crystal & space group & theory & atomic volume [Å^3/atom] \\
\hline
Hf$_4$AlC$_2$ & Cmcm & DFT-r2SCAN & 15.9 \\